Calculations on hexagonal ordered Hf0.75Zr0.25 (space group P-6m2) with DFT-HSE06 yield a bulk modulus B_0 of 107 GPa.